DFT results

Task: estimate the PET-OMAD-S (machine-learned potential) result for a neutral C vacancy (next to 1 Ge and 3 Sn) in SnGe3C2 in P3m1 (24-atom cell, from the pure elements).
Answer: formation energy -0.58 eV

Task: estimate the DFT-PBEsol result for the (100) surface of BaEu2NiO5 in Immm (3.8 Å film).
Answer: E_surf 0.92 J m⁻²